DFT results

Formula; Symmetry; Case; Functional; Result
As2Se3; C2/m; Au substituting for As (AuAs), Wyckoff letter i, multiplicity 4, bonded to 3 Se, mean bond length 2.47 Å; DD-RSH-CAM; "shortest Au–Se separation, defect charge +2 2.54 Å; magnitude of the Au displacement from its lattice site for defect charge +2 0.58 Å; shortest Au–Se separation, defect charge +1 2.60 Å; magnitude of the Au displacement from its lattice site for defect charge +1 0.41 Å; shortest Au–Se separation, defect charge 0 2.56 Å; magnitude of the Au displacement from its lattice site for defect charge 0 0.64 Å"
ZnMgSe2; P-4m2; Au substituting for Mg (AuMg), atomically ordered alloy; r²SCAN+rVV10; "shortest Au–Se separation, defect charge 0 2.55 Å; magnitude of the Au displacement from its lattice site for defect charge 0 0.04 Å; shortest Au–Se separation, defect charge -1 2.60 Å; magnitude of the Au displacement from its lattice site for defect charge -1 0.04 Å"